First-principles data

## La2Gd2Cu2MnO10 (P21/c)
r²SCAN+U, with HSE06's ε∞ results
static dielectric constant: 23.9

## HgSiO3 (No. 148)
r²SCAN0 results
static dielectric constant: 5.0

## strontium hafnium oxide (Sr2HfO4) (No. 138)
DFT-r2SCAN results
static dielectric constant: 20.1

## zinc-blende gallium arsenide (No. 216)
HSEsol results
static dielectric constant: 12.7
experimental value: static permittivity 12.9 (zincblende, 300 K)

## praseodymium hafnium fluoride (PrHf2F11) (No. 72)
DFT-r2SCAN results
static dielectric constant: 7.3

## Pb25Mg7Se8S24 (No. 160)
r²SCAN+rVV10 results
static dielectric constant: 73.5

## Si3P3H (No. 62)
DFT-r2SCAN results
static dielectric constant: 7.9

## calcium chromium vanadium oxide (Ca4CrV3O12) (No. 2)
r²SCAN+U, with HSE06's ε∞ results
static dielectric constant: 64.2

## lanthanum aluminum nitride (LaAlN2) (No. 14)
HSEsol results
static dielectric constant: 34.4

## KLaCu2B2S6 (No. 1)
DFT-HSE06 results
static dielectric constant: 9.2

## magnesium titanium oxide (Mg2Ti3O8) (No. 159)
r²SCANh results
static dielectric constant: 30.3

## barium lead hafnium sulfide (BaPbHf2S6) (No. 31)
HSEsol results
static dielectric constant: 55.6